Computed values

When a Si atom (bonded to 1 H at 1.57 Å and 3 Si at 2.35 to 2.39 Å; bonded to the added H; 1.9 Å into the Si from the Si/SiO2 interface at the channel's upper face) at interstitial H (charge +1; 0.9 Å into the Si from the Si/SiO2 interface at the channel's upper face) in a stack of film of HfO$_{2}$ on SiO$_{2}$-covered Si(001) is calculated with HSE06 (remark: one small model of the interface), the IAO-derived net atomic charge q(Si) in the ground state is 0.12 e.